Simulation summary

With GGA-PBEsol, we obtain for S replacing Cl (site 2 of 2) in Ca<sub>6</sub>As<sub>2</sub>Cl<sub>3</sub>Br<sub>3</sub> (space group P-4m2, #115) (1 of 6 replaced) a calculated widest DOS gap near the Fermi level E<sub>F</sub> of 1.562 eV and a calculated energy separation between the highest filled and lowest empty states of 0.000 eV.